At the r2SCAN level, monoclinic Cs$_2$NaFeC$_6$N$_6$ [P2$_1$/c, No. 14] shows an electron band mass of 29.00 m₀.
According to r2SCAN, Ca2IrZn3 [P63/mmc] (remark: metallic, and in good metals electrons carry most of the heat) has a bulk modulus divided by modulus of rigidity of 2.28, a P-wave velocity V$_P$ of 4.14 km s⁻¹, a transverse sound velocity of 2.18 km s⁻¹, a Debye-averaged speed of sound of 2.43 km s⁻¹, a θ$_D$ of 274 K and a minimum phonon thermal conductivity of 0.67 W/(m K).
According to r2SCAN + SOC, trigonal OsMgSrO$_6$ [P312, No. 149] has a r2SCAN-calculated gap including spin-orbit effects of 1.40 eV.
At the r2SCAN+U level, trigonal NpInCsCl$_6$ [P312, No. 149] shows a nearest-neighbour Np–Cl distance of 2.62 Å, a nearest-neighbour In–Cl distance of 3.14 Å and a nearest-neighbour Cs–Cl distance of 3.51 Å.
At the r2SCAN+rVV10 level, Cs3Sn2Br9 [P-3m1] shows an atomic volume of 35.3 Å^3/atom.
According to r2SCAN+rVV10, tetragonal Ga$_2$CdPo$_4$ [I$\bar{4}$, No. 82] has a conduction-band density-of-states effective mass of 0.053 m₀, a CB effective density of states at 300 K of 3.1e+17 cm⁻³, a gap to the next-higher conduction band of 1.00 eV, a hole effective mass of 0.40 m₀, a density of states effective mass of holes of 0.85 m₀ and a 300 K effective density of valence-band states N$_V$ of 2e+19 cm⁻³.
According to r2SCAN+U, orthorhombic FeOF [Pnma, No. 62] has a conduction-band density-of-states effective mass of 13 m₀, a CB effective density of states at 300 K of 1.2e+21 cm⁻³, an energy difference from the first conduction band to the next with the same spin of 0.00 eV, a hole effective mass of 3.7 m₀, a density of states effective mass of holes of 8.8 m₀ and a 300 K effective density of valence-band states N$_V$ of 6.5e+20 cm⁻³.
According to r2SCAN, tetragonal AlAuNi [I4mm, No. 107] has a reflectance dip wavelength of 480 nm and a reflectance at the dip of 38 %.
According to HSE06, monoclinic Te$_3$Se$_4$ [C2/m, No. 12] has a calculated energy gap of 0.00 eV.
According to r2SCAN, tetragonal Ga$_4$Rh$_5$Sc [P4/mmm, No. 123] has an unscreened intraband plasma energy of 3.81 eV, a minimum Drude plasma frequency over polarization directions of 3.15 eV, a ħω of the lowest plasmon of 13.41 eV, a percentage of solar radiation absorbed by an opaque slab of 47 %, a luminous transmittance of a 10 nm thick film of 27 % and a hyperbolic spectral bandwidth Δ(ħω) of 0.00 eV.
At the r2SCAN+rVV10 level, CaZn2BiSb [P3m1] shows a Bi NQCC (absolute value) of 23.3 MHz, a highest ν$_{NQR}$(Bi) of 3.88 MHz, a Sb-site V$_{zz}$ of -4.97 ×10²¹ V/m², a quadrupole asymmetry parameter for antimony of 0.00, a Sb NQCC (absolute value) of 65.2 MHz and a highest ν$_{NQR}$(Sb) of 19.6 MHz.
According to r2SCAN, triclinic Al$_{11}$W$_4$ [P$\bar{1}$, No. 2] has a tungsten 5d density of states at the Fermi energy per eV per tungsten atom of 0.72 and an aluminum 3p density of states at the Fermi energy per eV per aluminum atom of 0.13.
At the r2SCAN level, AlTeS2 [R-3m] shows a nearest-neighbour Al–S distance of 2.42 Å and a nearest-neighbour Te–S distance of 2.66 Å.
According to GW (G₀W₀@r2SCAN), rhombohedral MgS [R3m, No. 160] has a calculated min. direct gap of 5.56 eV, a quasi-particle pole strength at the valence band top of 0.79 and a Z(CBM) of 0.83.
According to r2SCAN, orthorhombic Ga$_3$AuZr$_2$ [Fmmm, No. 69] has a formation energy of -0.60 eV/atom.
According to r2SCAN+rVV10 shifted to the HSE06 gap, Cs3DyEr2Se6 [C2/m] has a n(0) of 2.28, a high-frequency relative permittivity of 5.21, a refractive index n (λ = 589 nm) of 2.42, a double refraction at long wavelengths of 0.064, a birefringence at 589 nm of 0.090 and an Abbe's number of 11.